{"formula": "Lu₄HfO₄Se₄", "sg": "C2/m", "xc": "MACE-MPA-0 (machine-learned potential)", "remark": "without LO-TO splitting", "highest-frequency Γ mode without LO–TO splitting [cm-1]": 592}
{"formula": "ZrSiC₂", "sg": "R3m", "case": "under biaxial strain of +3.6% in the (0001) plane, other dimensions fixed", "xc": "PBEsol", "remark": "without LO-TO splitting", "highest-frequency Γ mode without LO–TO splitting [cm-1]": 717}